{"compound": "the gas-phase dissociative ionization e⁻ + iPrOH → CH3CHOH + CH3⁺ + 2 e⁻", "system": "parent molecule: isopropanol", "method": "r²SCAN-D4//ωB97X-D3(BJ)", "thermodynamic energy threshold E_thr at 0 K [eV]": 13.42}
{"compound": "gaseous SiF3(OMe)", "system": "name: trifluoro(methoxy)silane", "method": "binary-encounter-Bethe (BEB) theory on Hartree-Fock orbitals with an ωB97M-V threshold", "remark": "not checked against measurements", "Maxwell-averaged electron ionisation rate coefficient ⟨σv⟩ at T_e = 2 eV [m³/s]": 3.3e-17, "Maxwell-averaged electron ionisation rate coefficient ⟨σv⟩ at T_e = 3 eV [m³/s]": 4.3e-16, "Maxwell-averaged electron ionisation rate coefficient ⟨σv⟩ at T_e = 5 eV [m³/s]": 4.5e-15, "Maxwell-averaged electron ionisation rate coefficient ⟨σv⟩ at T_e = 10 eV [m³/s]": 3.5e-14}
{"compound": "the gas-phase reaction BF3(thf) → BF3 + THF", "system": "thf: tetrahydrofuran", "method": "PBE0-D3(BJ)", "reactant B-O distance to the leaving group [Å]": 1.640, "total Wiberg-Mayer bond order to the leaving ligand": 0.52, "relaxed bond force constant k_relaxed for the bond that dissociates [N/m]": 107, "Bader charge of the leaving ligand in the reactant [e]": 0.08, "electronic dissociation energy to unrelaxed fragments [kJ mol⁻¹]": 165}
{"compound": "diamond cubic Si", "space_group": "Fd-3m", "system": "interstitial Li next to interstitial O, charge +1, Cs symmetry, atom: the defect's O, with 2 Si and 1 Li as neighbours", "method": "r2SCAN", "maximum eigenvalue of the atom's 3×3 on-site Hessian block (all other atoms frozen) [eV/Å²]": 51.9, "on-site force constant along the intermediate principal axis (all other atoms fixed) [eV/Å²]": 7.03, "on-site IFC (softest axis, other atoms fixed) [eV/Å²]": 1.56}
{"compound": "the aqueous cleavage of the Si-Si bond of Si(OH)3-SiH3 (a cluster model of silicon) by water (helped by F⁻)", "system": "3 further explicit waters, etchant at 1 mol/L, associative path", "method": "DLPNO-CCSD(T)/CBS//B3LYP-D4 plus ωB97M-V/SMD solvation", "remark": "this method missed its lab check; the change with temperature is unreliable", "log10 of the pseudo-first-order Eyring rate constant per bond in s⁻¹ at 80 °C and 1 mol/L etchant": -0.9}
{"compound": "gas-phase reaction GeCl3(NEtMe) → GeHCl3 + MeN=CHMe", "method": "CCSD(T)//PBE0-D3(BJ)", "remark": "not checked against measurements", "ΔH_298K for the reaction [kJ mol⁻¹]": 100.6}
{"compound": "gaseous chlorodimethylgallium (GaMe2Cl)", "system": "C atom (bonded to 3 H and Ga; one of 2 alike), isolated-molecule calculation", "method": "RPBE ΔSCF on r²SCAN+rVV10 geometries", "remark": "its lab check passed, but lacked some of these elements", "carbon 1s ionisation energy referred to the vacuum level and calibrated against one measured line [eV]": 290.19, "XPS chemical shift of C 1s vs. C bonded to 4 H in CH4(g) [eV]": -0.65}
{"compound": "cation-deficient rocksalt AlN with 12.5% Ge and 4.17% compensating vacancies on the cation sublattice", "system": "fully relaxed, single Al40Ge6N48 SQS", "method": "PBEsol", "remark": "not checked against measurements", "a lattice parameter [Å]": 4.062}
{"compound": "isolated neutral Ar–V diatomic system", "system": "lowest-energy state found, with respect to the isolated atoms", "method": "scalar-relativistic Hartree-Fock", "remark": "not checked against measurements", "interaction energy at a separation of 0.5 Å [eV]": 877.9, "interaction energy at a separation of 0.6 Å [eV]": 524.5, "interaction energy at a separation of 0.7 Å [eV]": 321.4, "interaction energy at a separation of 0.8 Å [eV]": 196.2, "interaction energy at a separation of 0.9 Å [eV]": 125.1, "interaction energy at a separation of 1 Å [eV]": 84.46}
{"compound": "cleavage of iodine from surface-bound AlH(CH3)2I, with AlH(CH3)2 and I both staying adsorbed, on θ-CuAl2(001) terminated by aluminum", "method": "RPBE//rev-vdW-DF2", "remark": "this method puts whole depositions too far uphill", "ΔE_r (each adsorbed species calculated separately) [eV]": 0.05}
{"compound": "ZrO2 (polar orthorhombic, No. 29) doped with La and Nb on 6.25% and 6.25% of the cation sites respectively", "system": "(001) film, biaxial strain ε = +2%, one quasi-random cation arrangement in a Zr28La2Nb2O64 cell", "method": "r2SCAN", "remark": "not checked against measurements", "a lattice parameter [Å]": 5.418, "b lattice parameter [Å]": 5.211, "unit-cell parameter c [Å]": 5.083}
{"compound": "Si-Br bond scission by HF in the halogen-etched Si model cluster SiH2(SiH3)-Br in water", "system": "3 additional explicit H₂O, etchant at 1 mol L⁻¹, associative reaction path", "method": "PBE0-D3(BJ)/SMD//B3LYP-D4", "remark": "this method missed its lab check; no saddle was found, so a constrained structure stands in for it", "G(TS2) − G(separated reactants) for the Si–Br bond-breaking step at 25 °C [kJ mol⁻¹]": 37.1}
{"compound": "amorphous multicomponent oxide with In, Ga and Zn cations in a mole ratio of 1:2:1", "system": "O atom (bonded to 3 Ga; 3.87 Å from the defect) at an O vacancy holding two H (charge +2; as one H on metal and a hydroxyl; the missing O was bonded to 1 Ga and 3 Zn; nearest metals Zn at 1.8 Å, Zn at 1.9 Å, Zn at 2.1 Å, Ga at 2.4 Å and In at 3.4 Å)", "method": "r2SCAN", "remark": "such values missed their lab check; a learned potential made the glass", "nuclear quadrupole coupling constant C_Q of ¹⁷O [MHz]": 6.26, "η (EFG)": 0.37}
{"compound": "NiSi2(1 1 0) surface", "system": "fluorite structure, unreconstructed, terrace ending in a whole Si-Ni-Si layer, vicinal to (111), third lowest-energy edge termination in PBEsol at midway chemical potentials, whose least coordinated atom is Si with 3 neighbours, with 1 more Si atom per period than the crystal and its terraces would have", "method": "RPBE on rescaled PBEsol geometries", "remark": "not checked against measurements", "E_vac − E_F [eV]": 4.76}
{"compound": "aqueous half-reaction [Fe(OH)4]⁻ + e⁻ ⇌ [Fe(OH)4]²⁻", "method": "ωB97M-V/C-PCM//B3LYP-D4 with no outer waters and a literature proton hydration energy", "remark": "the same calculation in ωB97M-V/SMD missed its lab check", "standard-state reduction potential referenced to SHE [V]": -1.23}
{"compound": "isolated neutral Mo–Hf diatomic system", "system": "energy: CM frame, scattering: classical, potential: repulsive part, state: lowest found", "method": "scalar-relativistic ωB97M-V", "remark": "not checked against measurements", "transport cross section at 100 eV [Å²]": 4.64, "transport cross section at 300 eV [Å²]": 3.14, "transport cross section at 1000 eV [Å²]": 1.87, "transport cross section at 3000 eV [Å²]": 1.05}